DFT results

* amorphous Si2N2O with 1.7 NH2, 3.4 OH and 3.4 NH per nm², surface Si atom (bonded to 3 O, and to O of the adsorbate; 1.9 Å below the adsorbate-free surface's top heavy atom) beside reacted CF3COOH (inserted into a surface Si-N bond), coverage 0.85 per nm²: PBEsol ΔSCF on r2SCAN+rVV10 geometries (remark: its lab check passed, but had no case like this; one small patch, and a learned potential made the glass; the surface is metastable, as it has a lower form; other products may be lower) BE(Si 2p3/2) relative to E_vac of the surface prior to adsorption (single-line experimental calibration) 107.27 eV, ΔBE(Si 2p3/2) vs. the substrate peak 0.81 eV